DFT results

Formula & Space group & System & Functional & Remark & WF [eV] \\
\hline
hexagonal HfTe (hafnium telluride) & P-6m2, hexagonal & (11-20) surface plane, film thickness 11.1 Å & TM & - & 3.6 \\
trigonal W-Cu-Al compound WCuAl(0001) surface & P3112, trigonal & film thickness 10.6 Å & hybrid DFT (HSE06) & - & 4.5 \\
Y3Se2 & R-3c & (10-11) surface, 11.3 Å film & rMS-RPBEl & - & 2.8 \\
Sc-Hf-Ga compound Sc2HfGa & - & (110) thin film, approximately 9 Å thick, indexed in the ordered unit cell, with Al on the outermost Ga sites & DFT-PBEsol & - & 3.8 \\
tetragonal Sr-Mg-Ag compound SrMgAg(100) surface & P4/nmm, tetragonal & film thickness 9.1 Å & DFT-PBEsol & - & 3.0 \\
tetragonal UOS(100) surface & P4/nmm, tetragonal & film thickness 9.4 Å & DFT-PBEsol & doubtful & 4.4 \\
monoclinic MoSn4S10 (molybdenum tin sulfide) & C2/m, monoclinic & two-dimensional structure, 2-layer-thick film & rVV10 & doubtful: the cells may differ in a second way, such as a distortion that only some of them made, so their differences needn't come from the stated change & 5.9 \\
monoclinic Ta2CrS5Se & Cm, monoclinic & two-dimensional structure, 2-layer-thick film & DFT-PBEsol & doubtful & 5.9 \\
tetragonal BaAlGeF(101) surface & P4/nmm, tetragonal & film thickness 7.7 Å & DFT-PBEsol & - & 2.3 \\
Mg-Ag-Zn compound Mg4Ag5Zn & - & (110) thin film, slab thickness of about 9 Å & DFT (r2SCAN) & - & 4.1 \\
rhombohedral Ca-Ir-Ga-Al compound CaIrGaAl(11-20) surface & R3m, rhombohedral & film thickness 4.3 Å & DFT-PBEsol & - & 3.0 \\
PdNi3GeSi & P3m1 & (11-20) surface, 5.9 Å film & hybrid DFT (HSE06) & - & 4.8 \\
Th-Ir-Bi compound ThIrBi & - & (110) thin film, thickness ~7 Å, Sc replacing the outermost Th atoms & DFT-PBEsol & - & 4.0 \\
monoclinic In4S2Se3Te & Pm, monoclinic & two-dimensional structure, 2-layer-thick film & DFT (LDA) & doubtful & 5.8 \\
trigonal GaBP2(11-20) surface & P3m1, trigonal & film thickness 5.2 Å & DFT-PBEsol & - & 5.2 \\
orthorhombic Ba2GaSe (barium gallium selenide) & Cmcm, orthorhombic & (001) surface plane, film thickness 9.1 Å & vdW-DF-cx & - & 1.5 \\